Computed values

L10 FePt was studied in HISS, where its theoretical band gap equals 0.00 eV. Within GGA-PBEsol, orthorhombic InGa₂N₃ (space group Imm2) is found to have a volume of 12.6 Å³/atom. Within r²SCAN, orthorhombic Zr₂Hf₃TiO₂ (space group Imm2) is found to have a volume of 16.7 Å³/atom. Within r²SCAN, rhombohedral CdAl₄P₄Se (space group R3m) (remark: without LO-TO splitting) is found to have a top optical phonon of 461 cm-1.